When EtCp adsorbed on Rh(211) is calculated with r²SCAN+rVV10//rev-vdW-DF2 (remark: the same calculation in rev-vdW-DF2 missed its lab check; the slab's lower magnetic state isn't used), the E$_f$ (vs. CH$_4$(g), H$_2$(g)) is 4.97 eV.
We ran HISS on interstitial F in loosely packed, low-density amorphous InGaZnO$_4$ (4.75 g/cm³) (fluoride site at q = -1, bond lengths F–Zn 1.95 Å and F–In 2.25 Å, E$_F$ at the CBM, referenced to ½F$_2$) (remark: a learned potential made the glass; not checked against measurements; one site in one model) and found that its E$_{form}$, charge state -1 is -3.48 eV.
We ran optB88-vdW//rev-vdW-DF2 on CHCO adsorbed on Cu(111) (remark: the same calculation in rev-vdW-DF2 missed its lab check) and found that its ΔE$_{form}$ with CH$_4$, H$_2$O and H$_2$ gases as the energy reference is 3.49 eV.
We ran r2SCAN on interstitial H near the interface of SiO2 on Si0.75Ge0.25(001) strained to Si (2.0 Å into the amorphous SiO2 from interface 2, bonded to 1 O at charge +1, bonded to 1 H at charge -1, Fermi level at the VBM of Si0.75Ge0.25, against H2 molecules) (remark: one site in one model; the defect moves or rebonds away from this site; its depth differs with its charge; not checked against measurements) and found that its E$_{form}$(q = -1) is 1.63 eV.
When interstitial F in amorphous In-Ga-Zn oxide (In:Ga:Zn = 4:1:1) (mean over sites, Fermi level at the conduction band minimum, against ½F2) is calculated with DD-PBE0 (remark: a learned potential made the glass; not checked against measurements), the E$_{form}$, charge state -1 is -3.28 eV.
We ran RPBE//rev-vdW-DF2 on Mo(NH$_3$)Cl$_4$* on the Mo/N-terminated β-Mo$_2$N(001) surface (remark: the same calculation in rev-vdW-DF2 missed its lab check) and found that its formation energy relative to Mo(s), HCl(g), NH$_3$(g) and H$_2$(g) is -5.17 eV.
When adsorbed PH on Al/Co-terminated CoAl(110) is calculated with RPBE//rev-vdW-DF2 (remark: the same calculation in rev-vdW-DF2 missed its lab check), the E$_f$ (vs. PH$_3$(g), H$_2$(g)) is -1.14 eV.
When CH$_2$N on the silicon-terminated PtSi(011) surface, Miller index referred to axes b < a < c is calculated with RPBE//rev-vdW-DF2 (remark: the same calculation in rev-vdW-DF2 missed its lab check), the ΔE$_{form}$ with CH$_4$, NH$_3$ and H$_2$ gases as the energy reference is 1.72 eV.
When N on O's site in amorphous In-Zn oxide (In:Zn = 2:1) (mean over sites, Fermi level at the conduction band minimum, against ½N2 and ½O2) is calculated with HSE06 (remark: a learned potential made the glass; not checked against measurements, and a related check on crystals missed; a single hole may be bound too weakly), the E$_{form}$, charge state 0 is 4.73 eV.
We ran r²SCAN+rVV10//rev-vdW-DF2 on Ti(CH$_3$CH(CH$_2$)CH$_3$)I3 on Al-terminated Al$_3$Ti(110) (remark: the same calculation in rev-vdW-DF2 missed its lab check; may include the slab's own magnetism) and found that its formation energy relative to Ti(s), CH$_4$(g), HI(g) and H$_2$(g) is -3.25 eV.
When O vacancy close to the Al$_{0.25}$Ga$_{0.75}$N(0001)/Al$_2$O$_3$ interface (4.7 Å from the N-face Al$_{0.25}$Ga$_{0.75}$N (000-1) interface (interface 2) into the amorphous Al$_2$O$_3$, bonded to 3 Al, E$_F$ at the Al$_{0.25}$Ga$_{0.75}$N VBM, O$_2$-molecule reservoir) is calculated with r2SCAN (remark: one site in one model; not checked against measurements), the E$_{form}$(q = +1) is 4.12 eV and the E$_{form}$(q = 0) is 6.62 eV.
When SiF on the (110) surface of molybdenum precovered with 10.7 oxygen atoms per nm² (in-plane cell area 1.12 nm²) is calculated with rev-vdW-DF2 (remark: this method missed its lab check on clean surfaces; the layer has a lower arrangement that the search missed), the ΔE$_{form}$ with HF, SiH$_4$ and H$_2$ gases as the energy reference is -2.05 eV and the coverage-induced change in adsorption energy from the clean surface (positive if weaker) is 0.61 eV.